Simulation summary

rearranged form of bare β-Si3N4(0001), recoil ejection of N from the surface, kick along the outward normal to the N atom, which has 3 N-Si bonds to the surface and lies 0.46 Å below the highest atom, 1.50 nm² cell at 0 K / r2SCAN meta-GGA / mean length of its N-Si bonds to the surface (before the kick): 1.80 Å / q(N) of the kicked atom (Bader partitioning, before recoil): -2.21 e / avg. Bader charge (bonded Si neighbors, pre-kick): 3.00 e